Calculated properties

crystal & case & theory & remark & ground-state Bader charge of O [e] & Bader charge on O in the core-hole state, including the charge of the hole [e] \\
\hline
a-SiO2 with OH coverage of 4.1 nm⁻² & surface O atom (bonded to Si, and to Si of the adsorbate; 0.5 Å below the adsorbate-free surface's top heavy atom) beside the adsorbed product of the step O-H* + Si(nPr)(OMe)3 → O-Si(nPr)(OMe)2* + MeOH, θ = 0.69 nm⁻² & r2SCAN on r2SCAN+rVV10 geometries & one small patch, and a learned potential made the glass; the surface is metastable, as it has a lower form; the product may have lower forms & -1.63 & -0.91 \\